Calculated properties

Q: What does DFT (r2SCAN) give for Cu$_2$BeO$_4$ [Pnma]?
A: The formation energy is -1.24 eV/atom.

Task: estimate the DFT (r2SCAN) result for KBe16Sb5O28 [Cmm2].
Answer: density 4.50 g/cm³, energy above competing phases 7 meV/atom and cohesive energy 5.52 eV/atom

Task: estimate the DFT (r2SCAN) result for Sr$_2$Co$_2$ScN$_3$ [C2/m].
Answer: net magnetic moment 0.00 μB/atom

Q: What does DFT (r2SCAN) give for Fe$_3$NiP$_2$ [Pmc2$_1$]?
A: The net magnetic moment is 0.72 μB/atom.

Task: estimate the r2SCAN+U result for Fe$_3$GaO$_4$F$_4$ [Pmc2$_1$].
Answer: volume 11.9 Å³/atom

Q: What does HSEsol give for BaAuAs [P63/mmc]?
A: The density is 8.53 g/cm³ and the energy above competing phases is -168 meV/atom.

Q: What does DFT (r2SCAN) give for Re$_2$Ru$_3$Os$_2$Ir$_5$ [Amm2]?
A: The net magnetic moment is 0.00 μB/atom.

Q: What does r2SCAN+rVV10 give for TeClF$_3$ [P4$_1$]?
A: The net magnetic moment is 0.00 μB/atom.

Q: What does DFT (r2SCAN) give for the (0 0 1) surface of GeS$_2$ [Cmcm] (remark: perhaps lowered by a distortion)?
A: The surface energy is 0.06 J/m2.

Q: What does r2SCAN+U give for Ni$_9$Al$_{17}$O$_{34}$ [C2/m]?
A: The theoretical least direct gap is 2.23 eV.

Task: estimate the DFT (LDA) result for Li2MnSn2Ta4S9 [R3m].
Answer: twist of the spin spiral, by the generalised Bloch theorem 358 ° per nm

Task: estimate the the learned potential PET-OMATPES, at its own relaxed structure and not DFT's result for CoGaAl [I4/mmm].
Answer: volume in a learned potential, at its own relaxed structure 14.68 Å³ per atom, formation energy in a learned potential, at its own relaxed structures -0.261 eV per atom and energy above rivals in a learned potential, at its own relaxed structures 118 meV per atom